DFT results

BiNbPd in I4/mmm | DFT-r2SCAN | modulus of the palladium nuclear quadrupole coupling e²Qq/h 10.7 MHz | frequency of the uppermost Pd NQR line 3.22 MHz | V_zz at the Bi nucleus -27.7 ×10²¹ V/m² | asymmetry parameter η of the Bi EFG tensor 0.00 | modulus of the bismuth nuclear quadrupole coupling e²Qq/h 283 MHz | frequency of the uppermost Bi NQR line 47.1 MHz